Computed values

intermediate of the gas-phase ligand exchange Nb((CH3)3CN)(N(CH3)2)3 + SiH2Cl2 → Nb((CH3)3CN)(N(CH3)2)2Cl + SiH2ClN(CH3)2, singlet, with both the old and the new bonds, off the path by ωB97X-D3(BJ) → entropy difference ΔS vs. free reactants (298 K, 1 bar) -196.1 J/(mol K), net charge of the first reactant fragment from Hirshfeld population analysis 0.24 e
intermediate of the gas-phase ligand exchange MoH2Cp2 + AlH3 → MoH3Cp + AlH2Cp, singlet, with both the old and the new bonds by ωB97X-D3(BJ) → entropy difference ΔS vs. free reactants (298 K, 1 bar) -155.2 J/(mol K), Mo–Al bond length (additional bond between the reactants) 3.05 Å, Mayer bond index of the additional Mo–Al bond joining the two reactants 0.26, net charge of the first reactant fragment from Hirshfeld population analysis 0.20 e
reactant complex (RC) of HfI4(g) + Si(OCH3)(OSiH3)3(g) → Hf(OSi(OSiH3)3)I3(g) + CH3I(g), singlet; second reactant: a molecular model of a methoxy group; surface modeled: silica by ωB97X-D3(BJ) → entropy difference ΔS vs. free reactants (298 K, 1 bar) -226.7 J/(mol K), Hf–O bond length (additional bond between the reactants) 2.33 Å, Mayer bond index of the additional Hf–O bond joining the two reactants 0.29, net charge of the first reactant fragment from Hirshfeld population analysis -0.22 e
product complex of the gas-phase protolysis Mo(CH2CHCH2)Cp(CO)2 + HI → Mo(CH2CHCH2)I(CO)2 + CpH, singlet by ωB97X-D3(BJ) → entropy difference ΔS vs. free reactants (298 K, 1 bar) -151.5 J/(mol K), net charge of the first reactant fragment from Hirshfeld population analysis 0.27 e
the reactant complex of the gas-phase reaction WCl5 + Si(OCH3)(OSiH3)3 → W(CH3O)Cl4 + SiCl(OSiH3)3, doublet; second reactant: a molecular model of a methoxy group; surface modeled: silica by ωB97X-D3(BJ) → entropy difference ΔS vs. free reactants (298 K, 1 bar) -220.3 J/(mol K), net charge of the first reactant fragment from Hirshfeld population analysis -0.07 e, net spin population on the first reactant fragment 0.98
post-reaction complex for the gas-phase silyl transfer CuCl + Si2Cl6 → Cu(SiCl3) + SiCl4, singlet by ωB97X-D3(BJ) → entropy difference ΔS vs. free reactants (298 K, 1 bar) -133.0 J/(mol K), Cu–Cl bond length (additional bond between the reactants) 2.31 Å, Mayer bond index of the additional Cu–Cl bond joining the two reactants 0.40, net charge of the first reactant fragment from Hirshfeld population analysis 0.17 e
product complex of the gas-phase ligand exchange Rh(acac)(cod) + BH3 → RhH(cod) + BH2OC(CH3)(CHC(CH3)(O)), singlet; acac: acetylacetonate, cod: 1,5-cyclooctadiene by ωB97X-D3(BJ) → entropy difference ΔS vs. free reactants (298 K, 1 bar) -184.0 J/(mol K), Rh–B bond length (additional bond between the reactants) 2.58 Å, Mayer bond index of the additional Rh–B bond joining the two reactants 0.22, Rh–H bond length (additional bond between the reactants) 1.68 Å, Mayer bond index of the additional Rh–H bond joining the two reactants 0.47, net charge of the first reactant fragment from Hirshfeld population analysis 0.07 e
the reactant complex of the gas-phase protolysis TaF5 + (CH3)2NNH2 → Ta(CH3N(CH3)NH)F4 + HF, singlet by ωB97X-D3(BJ) → entropy difference ΔS vs. free reactants (298 K, 1 bar) -184.3 J/(mol K), net charge of the first reactant fragment from Hirshfeld population analysis -0.28 e
the reactant complex of the gas-phase abstraction Cu(iPr-amd) + H → Cu(CH3CH(CH3)NC(CH3)NC(CH3)CH3) + H2, doublet; iPr-amd: N,N'-diisopropylacetamidinate by ωB97X-D3(BJ) → entropy difference ΔS vs. free reactants (298 K, 1 bar) -100.7 J/(mol K), Cu–H bond length (additional bond between the reactants) 1.51 Å, Mayer bond index of the additional Cu–H bond joining the two reactants 0.89, net charge of the first reactant fragment from Hirshfeld population analysis 0.23 e, net spin population on the first reactant fragment 0.90
precursor complex in the gas-phase ligand metathesis of RhCl(CO)2 with SiH(CH3)3 giving RhH(CO)2 and SiCl(CH3)3, singlet by ωB97X-D3(BJ) → entropy difference ΔS vs. free reactants (298 K, 1 bar) -163.5 J/(mol K), Rh–Si bond length (additional bond between the reactants) 2.66 Å, Mayer bond index of the additional Rh–Si bond joining the two reactants 0.34, net charge of the first reactant fragment from Hirshfeld population analysis -0.12 e
the product complex of the gas-phase ligand exchange NbF5 + Al(N(CH3)2)3 → Nb(N(CH3)2)F4 + Al(N(CH3)2)2F, singlet by ωB97X-D3(BJ) → entropy difference ΔS vs. free reactants (298 K, 1 bar) -200.7 J/(mol K), Nb–N bond length (additional bond between the reactants) 2.20 Å, Mayer bond index of the additional Nb–N bond joining the two reactants 0.60, net charge of the first reactant fragment from Hirshfeld population analysis -0.19 e
exit-channel complex of the gas-phase Ni(CH2CHCH2)2 + AlH3 → NiH(CH2CHCH2) + AlH2(CH2CHCH2) ligand exchange, singlet by ωB97X-D3(BJ) → entropy difference ΔS vs. free reactants (298 K, 1 bar) -129.9 J/(mol K), Ni–Al bond length (additional bond between the reactants) 2.33 Å, Mayer bond index of the additional Ni–Al bond joining the two reactants 0.47, Ni–H bond length (additional bond between the reactants) 1.57 Å, Mayer bond index of the additional Ni–H bond joining the two reactants 0.43, net charge of the first reactant fragment from Hirshfeld population analysis -0.06 e